compound & system & method & remark & E_t − E_v (+2/0), a-InGa3Zn2O8 [eV] \\
\hline
oxygen vacancy near the a-HfO2/a-InGa3Zn2O8 interface & 4.0 Å into the amorphous InGa3Zn2O8 from interface 2, at a site bonded to 1 Ga + 3 In & TASK & one site in one model; the glass itself may hold the carrier; includes a wider rearrangement of the stack; not converged with the cell's size; a lower structure may be missing; the same calculation in HSE06 missed its lab check & 2.02 \\